{"compound": "AuPd", "space_group": "P-6m2", "method": "HSE", "electronic DOS in a window of about ±0.2 eV centered on the Fermi energy [states/eV per atom]": 0.351, "mean magnitude of the group velocity on the Fermi surface [10⁵ m/s]": 9.830}
{"compound": "Nd2PtPdP2", "space_group": "P-6m2", "system": "on the lattice of La2PtPdP2", "method": "GGA-PBEsol", "remark": "doubtful", "electronic DOS in a window of about ±0.2 eV centered on the Fermi energy [states/eV per atom]": 2.291}
{"compound": "Mg4IrPtSi2", "space_group": "P-6m2", "system": "keeping the Mg4IrPtAl2 lattice", "method": "SCAN+rVV10", "electronic DOS in a window of about ±0.2 eV centered on the Fermi energy [states/eV per atom]": 0.150}
{"compound": "Ca3Al4Zn2", "space_group": "P-62m", "system": "keeping the Ca3Al4Sn2 lattice", "method": "SCAN+rVV10", "remark": "doubtful", "electronic DOS in a window of about ±0.2 eV centered on the Fermi energy [states/eV per atom]": 0.470}
{"compound": "MoNiAl2", "space_group": "Fm-3m", "system": "+1% biaxial strain in the (001) plane", "method": "HSE03", "electronic DOS in a window of about ±0.2 eV centered on the Fermi energy [states/eV per atom]": 0.710, "mean magnitude of the group velocity on the Fermi surface [10⁵ m/s]": 4.844, "mean in-plane stress σ_∥ (positive = tensile) [GPa]": 2.473}
{"compound": "VMn2", "space_group": "I4/mmm", "method": "HSE", "electronic DOS in a window of about ±0.2 eV centered on the Fermi energy [states/eV per atom]": 0.768, "mean magnitude of the group velocity on the Fermi surface [10⁵ m/s]": 3.897, "G_Hill [GPa]": 156.8, "E_VRH [GPa]": 392.4, "stiffness matrix element C11 [GPa]": 511.7, "stiffness matrix element C12 [GPa]": 124.4}
{"compound": "Ag4IrCu", "space_group": "I422", "system": "on the lattice of Mg4IrCu", "method": "DFT-LDA", "electronic DOS in a window of about ±0.2 eV centered on the Fermi energy [states/eV per atom]": 0.494}
{"compound": "Sr4AuGa", "space_group": "P4/mmm", "method": "LDA+SOC", "electronic DOS in a window of about ±0.2 eV centered on the Fermi energy [states/eV per atom]": 0.868}